DFT results

Within WC, the (100) surface of tetragonal CsAuBr3 perovskite (I4/mmm) (11.5 Å film) is found to have a conduction band minimum below the vacuum level of 5.39 eV.